Relaxed structures from a DFT study of these cases:
- bulk wurtzite Al0.67Sc0.33N; ordered alloy with zigzag chains of the rarer cation, stress-free
- bulk bcc W; stress-free
- bulk fcc Al; stress-free
- a shorted capacitor of wurtzite Al0.67Sc0.33N (0001) on W(110) and under Al(111); 8 cation planes thick, ordered alloy with zigzag chains of the rarer cation, bcc W and fcc Al strained to fit the film, abrupt single-domain model

They can include metastable forms, forms that only their symmetry keeps from distorting, and reference structures, such as a clean host or a free molecule. Many lattices were held, and may come from another functional. Learned potentials proposed many of the starting structures, and made any amorphous part.

A periodic stack of film and electrode (108 Al, 72 N, 24 Sc and 60 W atoms), relaxed in r2SCAN+rVV10 with its third lattice vector free:
264
Lattice="5.6364 0 0 -2.8182 14.7152 0 0.5353 -4.0699 43.0581" pbc="T T T"
N 3.012 1.863 1.736
N 0.181 3.048 1.769
N 2.9 8.035 1.795
N 2.841 11.504 1.828
N 0.001 12.908 1.809
N 0.143 6.698 1.868
N 5.475 -0.05 1.979
N -0.151 9.822 2.047
N 2.693 4.922 2.083
Sc 1.944 0.041 2.223
Sc -0.826 4.88 2.264
Al 4.742 1.653 2.406
Al 1.926 3.225 2.427
Al -0.945 8.126 2.412
Sc 1.907 9.762 2.44
Al 1.81 12.998 2.387
Al 1.896 6.594 2.471
Al -1.008 11.476 2.45
N 4.632 1.765 4.277
N 1.815 3.095 4.29
N 1.808 6.694 4.335
N -1.038 8.019 4.299
N -1.065 11.587 4.32
N 1.763 12.906 4.272
N 2.034 0.001 4.416
N -0.76 4.886 4.466
N 2.004 9.792 4.562
Sc 5.586 -0.031 4.762
Sc 2.785 4.891 4.768
Sc -0.1 9.806 4.841
Al 2.85 1.654 4.887
Al 0.035 3.208 4.892
Al 0.018 6.573 4.894
Al 2.839 8.115 4.95
Al 2.802 11.49 4.924
Al -0.007 13.04 4.879
N 2.915 1.762 6.766
N 0.098 3.108 6.77
N 0.088 6.679 6.778
N 2.912 8.02 6.814
N 2.891 11.593 6.795
N 0.075 12.94 6.766
N 5.496 -0.013 6.933
N 2.685 4.892 6.946
N -0.159 9.808 6.988
Sc 1.934 -0.001 7.302
Sc -0.869 4.89 7.283
Sc 1.936 9.804 7.293
Al 4.694 1.662 7.365
Al 1.879 3.215 7.363
Al 1.87 6.564 7.375
Al -0.947 8.117 7.398
Al -0.962 11.497 7.383
Al 1.854 13.043 7.376
N 4.615 1.765 9.247
N 1.798 3.117 9.244
N 1.793 6.667 9.256
N -1.023 8.021 9.27
N -1.033 11.593 9.259
N 1.783 12.94 9.254
N 2.014 -0.002 9.465
N -0.794 4.892 9.454
N 2.017 9.804 9.464
Sc 5.563 -0.007 9.803
Sc 2.753 4.893 9.784
Sc -0.076 9.808 9.781
Al 2.837 1.681 9.856
Al 0.021 3.209 9.851
Al 0.017 6.577 9.861
Al 2.83 8.114 9.856
Al 2.824 11.495 9.855
Al 0.009 13.03 9.863
N 2.918 1.787 11.732
N 0.102 3.106 11.727
N 0.094 6.683 11.736
N 2.911 8.012 11.733
N 2.908 11.597 11.73
N 0.093 12.924 11.737
N 5.489 -0.006 11.971
N 2.674 4.897 11.958
N -0.152 9.805 11.956
Sc 1.964 -0.001 12.24
Sc -0.855 4.894 12.236
Sc 1.959 9.803 12.227
Al -0.96 11.497 12.348
Al 4.684 1.69 12.354
Al 1.867 3.208 12.356
Al 1.863 6.587 12.351
Al -0.956 8.11 12.351
Al 1.861 13.016 12.359
N 4.602 1.801 14.231
N 1.784 3.101 14.24
N 1.783 6.698 14.231
N -1.034 8.003 14.235
N -1.039 11.607 14.226
N 1.781 12.908 14.24
N 2.051 -0.002 14.383
N -0.768 4.899 14.379
N 2.048 9.803 14.372
Sc -0.05 -0.001 14.66
Sc 2.773 4.904 14.672
Sc -0.049 9.809 14.659
Al 2.832 1.665 14.844
Al 0.008 3.233 14.845
Al 0.012 6.564 14.84
Al 2.824 8.136 14.835
Al 2.828 11.468 14.837
Al 0.004 13.04 14.837
N 2.895 1.768 16.744
N 0.069 3.129 16.745
N 0.071 6.668 16.742
N 2.884 8.032 16.735
N 2.891 11.572 16.737
N 0.066 12.934 16.735
N 5.479 0.003 16.766
N 2.664 4.911 16.784
N -0.156 9.812 16.768
Sc 1.885 -0.008 17.325
Al 4.694 1.635 17.296
Al 1.876 3.264 17.272
Al 1.871 6.546 17.293
Al -0.947 8.17 17.26
Sc 1.885 9.802 17.335
Al -0.946 11.444 17.291
Al 1.873 13.072 17.254
Sc -0.932 4.9 17.351
Al 1.842 -1.704 19.961
Al 4.692 -1.69 19.984
Al 3.303 0.737 19.985
Al 0.48 0.792 19.985
Al 1.876 3.207 20.011
Al 4.666 3.191 19.996
Al 0.493 5.623 20.02
Al 3.299 5.675 20.023
Al -0.955 8.099 19.997
Al 1.832 8.089 19.981
Al 3.299 10.532 19.985
Al 0.471 10.591 19.983
Al -2.35 12.192 22.238
Al 0.464 12.202 22.241
Al 1.878 -0.057 22.284
Al 4.701 -0.058 22.258
Al 0.466 2.398 22.285
Al 3.288 2.391 22.282
Al -0.943 4.836 22.339
Al 1.881 4.832 22.307
Al 0.466 7.279 22.274
Al 3.281 7.287 22.281
Al -0.939 9.733 22.26
Al 1.872 9.736 22.287
Al 3.301 -0.875 24.55
Al 1.875 11.376 24.546
Al 0.475 -0.884 24.551
Al 1.891 1.586 24.609
Al 4.71 1.58 24.61
Al -0.954 6.471 24.644
Al 0.46 8.902 24.592
Al 3.285 8.909 24.589
Al -0.94 11.369 24.551
Al 0.478 4.026 24.663
Al 3.292 4.018 24.661
Al 1.868 6.469 24.65
Al 1.903 -1.717 26.824
Al 4.723 -1.719 26.832
Al 0.45 10.555 26.841
Al 3.27 10.554 26.843
Al 0.505 0.743 26.884
Al 3.323 0.744 26.883
Al 1.829 8.135 26.939
Al 1.875 3.212 26.96
Al 4.696 3.213 26.956
Al 0.436 5.686 26.979
Al 3.253 5.685 26.98
Al -0.991 8.137 26.95
Al 0.463 -2.44 29.079
Al 3.279 -2.443 29.079
Al 2.068 -0.105 29.177
Al 4.882 -0.103 29.177
Al -1.163 9.907 29.225
Al 1.655 9.907 29.221
Al 0.629 2.302 29.274
Al 3.449 2.303 29.272
Al -0.936 4.824 29.305
Al 1.883 4.827 29.305
Al 0.312 7.406 29.3
Al 3.13 7.404 29.295
W 0.995 -1.205 31.419
W 3.812 -1.203 31.419
W 0.098 11.035 31.423
W 2.913 11.035 31.422
W 1.963 1.263 31.461
W 4.785 1.258 31.465
W 0.114 3.695 31.485
W 2.933 3.695 31.482
W 1.06 6.124 31.486
W 3.878 6.128 31.483
W -0.828 8.568 31.462
W 1.988 8.565 31.458
W 1.965 -2.443 33.66
W 4.789 -2.445 33.654
W 0.093 0.008 33.683
W 2.911 0.001 33.678
W 1.048 2.456 33.703
W 3.857 2.457 33.707
W -0.829 4.905 33.713
W 1.99 4.915 33.706
W 0.105 7.363 33.692
W 2.929 7.363 33.694
W -1.782 9.818 33.668
W 1.036 9.819 33.679
W 1.035 -1.221 35.926
W 3.843 -1.212 35.908
W 1.977 1.232 35.947
W 4.802 1.232 35.924
W 0.108 3.687 35.934
W 2.926 3.676 35.935
W 1.052 6.143 35.919
W 3.867 6.14 35.94
W -0.839 8.595 35.912
W 1.981 8.598 35.912
W 0.092 11.045 35.899
W 2.915 11.049 35.901
W 4.743 -2.437 38.125
W -1.794 9.814 38.135
W 1.018 9.824 38.125
W 1.952 -2.441 38.185
W 0.079 -0.003 38.195
W 2.911 0.006 38.186
W 1.032 2.446 38.183
W 3.881 2.46 38.187
W -0.817 4.919 38.179
W 1.989 4.908 38.156
W 0.136 7.378 38.154
W 2.96 7.37 38.166
W 5.567 -3.551 40.241
W 2.905 3.651 40.278
W 1.234 6.1 40.276
W -0.771 8.507 40.327
W 1.054 -1.246 40.384
W 4.884 1.163 40.424
W 1.955 1.302 40.363
W 3.889 6.148 40.444
W 2.767 -3.819 40.484
W 3.74 -1.253 40.482
W -0.025 3.736 40.507
W 2.016 8.693 40.464
N 5.217 -2.184 42.055
N 2.346 -0.935 42.232
N 2.348 2.607 42.258
N -0.707 7.573 42.301
N 2.537 5.7 42.361
N -0.411 3.944 42.549
N 2.188 8.759 42.505
N 2.601 -3.999 42.717
Sc 3.304 10.548 42.81
N -0.263 0.858 42.852
Sc 3.327 0.852 42.942
Sc 0.422 5.799 42.913
Al 3.415 -2.361 42.953
Al 0.581 -0.795 42.985
Al 0.604 2.49 43.048
Al 3.392 4.053 42.981
Al 3.231 7.354 43.019
Al 0.429 8.97 42.979

A periodic stack of film and electrode (108 Al, 72 N, 24 Sc and 60 W atoms), relaxed in r2SCAN+rVV10 with its third lattice vector free:
264
Lattice="5.6364 0 0 -2.8182 14.7152 0 0.5589 -4.4774 43.2271" pbc="T T T"
N 2.918 1.756 1.822
N 0.101 3.099 1.829
N 0.108 6.668 1.814
N 2.928 8.004 1.819
N 2.921 11.569 1.815
N 0.104 12.909 1.822
N 5.502 -0.024 1.872
N 2.688 4.879 1.88
N -0.128 9.787 1.874
Sc 1.934 -0.026 2.309
Sc -0.878 4.885 2.308
Sc 1.941 9.786 2.307
Al 4.707 1.634 2.396
Al 1.891 3.22 2.398
Al 1.896 6.541 2.392
Al -0.921 8.128 2.394
Al -0.926 11.446 2.392
Al 1.892 13.032 2.394
N 4.642 1.74 4.279
N 1.825 3.116 4.281
N 1.827 6.648 4.274
N -0.99 8.022 4.276
N -0.994 11.553 4.275
N 1.824 12.927 4.276
N 2.035 -0.024 4.466
N -0.779 4.884 4.467
N 2.04 9.787 4.465
Sc 5.595 -0.024 4.85
Sc 2.78 4.883 4.844
Sc -0.038 9.789 4.842
Al 2.856 1.657 4.881
Al 0.038 3.2 4.88
Al 0.043 6.565 4.88
Al 2.86 8.105 4.878
Al 2.858 11.47 4.878
Al 0.038 13.011 4.88
N 2.933 1.757 6.764
N 0.115 3.099 6.763
N 0.122 6.666 6.763
N 2.94 8.002 6.761
N 2.936 11.572 6.76
N 0.118 12.91 6.763
N 5.52 -0.023 6.988
N 2.704 4.881 6.984
N -0.114 9.788 6.978
Sc 1.978 -0.025 7.308
Sc -0.836 4.885 7.3
Sc 1.983 9.786 7.295
Al 4.708 1.664 7.387
Al 1.89 3.195 7.384
Al 1.896 6.57 7.388
Al -0.923 8.102 7.385
Al -0.926 11.473 7.383
Al 1.892 13.004 7.388
N 4.628 1.763 9.262
N 1.81 3.097 9.258
N 1.823 6.669 9.265
N -0.996 8.005 9.26
N -1.004 11.57 9.257
N 1.813 12.904 9.265
N -0.763 4.886 9.449
N 2.059 9.786 9.437
N 2.047 -0.026 9.459
Sc -0.049 -0.023 9.789
Sc 2.781 4.879 9.78
Sc -0.03 9.79 9.78
Al 2.851 1.66 9.874
Al 0.035 3.202 9.873
Al 0.045 6.567 9.875
Al 2.866 8.112 9.876
Al 2.859 11.462 9.876
Al 0.035 13.004 9.878
N 2.92 1.762 11.744
N 0.106 3.102 11.746
N 0.125 6.67 11.749
N 2.946 8.016 11.752
N 2.935 11.559 11.75
N 0.109 12.899 11.75
N 2.704 4.875 11.94
N -0.104 9.792 11.93
N 5.501 -0.022 11.956
Sc 1.972 -0.028 12.263
Sc -0.84 4.889 12.276
Al 1.907 6.567 12.35
Sc 1.973 9.787 12.307
Al 4.69 1.672 12.362
Al 1.88 3.196 12.362
Al -0.909 8.117 12.362
Al -0.927 11.458 12.373
Al 1.885 12.993 12.359
N 4.592 1.788 14.237
N 1.784 3.091 14.239
N 1.845 6.664 14.217
N -0.972 8.022 14.237
N 1.806 12.879 14.23
N -1.007 11.555 14.253
N 2.053 -0.036 14.402
N -0.755 4.899 14.433
N 2.056 9.786 14.474
Sc -0.062 -0.021 14.681
Sc 2.782 4.867 14.733
Al 0.076 6.577 14.836
Sc -0.033 9.794 14.819
Al 0.036 13.006 14.849
Al 2.818 1.65 14.859
Al 0.014 3.201 14.861
Al 2.883 8.096 14.85
Al 2.859 11.476 14.889
N 5.434 -0.02 16.749
N 2.849 1.751 16.749
N 0.199 6.68 16.708
N 2.99 7.966 16.71
N 0.104 12.897 16.726
N 0.066 3.091 16.761
N 2.941 11.603 16.789
N 2.721 4.847 16.863
N -0.127 9.791 16.985
Sc -0.838 4.921 17.245
Sc 1.877 -0.055 17.283
Al 4.639 1.599 17.316
Sc 2.004 9.751 17.317
Al 4.692 -1.647 17.353
Al 1.85 3.237 17.371
Al 1.985 6.512 17.366
Al -0.873 8.086 17.358
Al -0.911 11.474 17.396
W -0.432 9.739 19.717
W 4.331 -0.034 19.887
W 2.468 2.309 19.948
W -0.369 2.417 19.941
W 3.25 4.872 19.889
W -2.326 12.185 19.889
W 0.499 12.266 19.91
W 0.497 4.883 20.027
W -1.445 7.322 19.952
W 1.357 7.358 19.966
W 1.476 -0.091 20.066
W 2.381 9.732 20.07
W 5.206 -1.285 22.148
W 4.263 3.62 22.145
W 0.473 8.533 22.145
W -1.354 10.985 22.122
W 1.417 10.988 22.129
W 2.407 -1.289 22.153
W 0.518 1.179 22.17
W 3.359 1.172 22.165
W 1.466 3.623 22.15
W -0.459 6.065 22.151
W 2.383 6.067 22.152
W 3.325 8.532 22.156
W 0.51 -2.506 24.385
W 3.334 -2.503 24.398
W 1.453 -0.056 24.414
W 4.276 -0.055 24.411
W -0.422 2.399 24.411
W 2.395 2.391 24.411
W 0.507 4.841 24.398
W 3.322 4.842 24.398
W -1.38 7.296 24.395
W 1.434 7.3 24.383
W -0.441 9.76 24.384
W 2.375 9.756 24.384
W 2.39 -1.278 26.643
W 1.445 3.623 26.649
W 4.267 3.619 26.648
W -0.438 6.077 26.621
W 2.38 6.077 26.62
W 0.499 8.529 26.615
W 3.316 8.531 26.611
W -1.378 10.985 26.614
W 1.444 10.983 26.617
W 5.204 -1.277 26.65
W 0.515 1.169 26.664
W 3.33 1.173 26.662
W 3.315 4.875 28.844
W -1.39 7.312 28.835
W 1.428 7.313 28.828
W -0.446 9.745 28.832
W 2.372 9.746 28.836
W 0.517 -2.53 28.852
W 3.332 -2.533 28.855
W 1.479 -0.065 28.896
W 4.299 -0.072 28.9
W -0.439 2.408 28.901
W 2.381 2.408 28.9
W 0.497 4.87 28.854
Al -0.657 6.029 31.017
Al 2.16 6.024 31.009
Al 0.583 8.594 30.999
Al 3.396 8.592 31.012
Al -1.016 11.13 31.03
Al 1.804 11.131 31.029
Al 0.361 -1.168 31.117
Al 3.174 -1.173 31.127
Al 0.808 3.545 31.106
Al 3.631 3.547 31.086
Al 1.99 1.171 31.238
Al 4.788 1.17 31.244
Al -0.785 7.731 33.309
Al 2.013 7.74 33.307
Al 0.574 10.197 33.332
Al 1.933 -2.02 33.405
Al 4.765 -2.025 33.4
Al 0.632 5.308 33.412
Al 3.451 5.292 33.351
Al 3.389 10.215 33.386
Al 0.544 0.429 33.48
Al 3.367 0.434 33.525
Al 2.024 2.885 33.459
Al 4.831 2.895 33.458
Al 3.386 -2.865 35.604
Al 3.405 6.967 35.574
Al 0.559 -2.843 35.708
Al 0.587 2.06 35.687
Al -0.826 4.521 35.735
Al 2.017 4.522 35.728
Al 0.578 6.99 35.685
Al -0.825 9.399 35.66
Al 1.969 9.394 35.665
Al 1.968 -0.425 35.778
Al 4.813 -0.42 35.776
Al 3.404 2.089 35.791
Al 2.043 -3.691 37.911
Al 4.77 -3.644 37.929
Al -0.854 6.206 37.946
Al 2.054 6.156 37.927
Al 3.371 8.538 37.924
Al 3.363 -1.316 37.976
Al 4.868 1.234 37.986
Al 1.964 1.267 38.002
Al 0.562 3.624 37.977
Al 0.571 -1.24 38.286
Al 3.398 3.705 38.294
Al 0.579 8.589 38.276
Al 0.598 5.33 39.926
Al 3.402 10.215 39.921
Al 3.419 0.354 39.957
Al 4.874 -2.34 40.638
Al 2.135 -1.86 40.644
Al 2.095 2.549 40.636
Al -0.643 3.073 40.625
Al -0.75 7.485 40.635
Al 2.16 7.978 40.628
Al 0.247 0.42 40.783
Al 3.062 5.337 40.773
Al 0.233 10.236 40.776
N 5.146 -2.642 42.52
N 2.318 -1.459 42.518
N 2.345 2.257 42.518
N -0.486 3.456 42.501
N -0.481 7.166 42.516
N 2.324 8.357 42.507
N -0.112 0.401 42.726
N 2.706 5.303 42.715
N -0.119 10.207 42.721
Sc 3.35 0.395 42.893
Sc 0.535 5.312 42.886
Sc 3.344 10.214 42.884
Al 3.41 -2.823 43.188
Al 0.593 -1.282 43.197
Al 0.603 2.089 43.18
Al 3.422 3.624 43.187
Al 3.416 6.992 43.18
Al 0.597 8.529 43.191
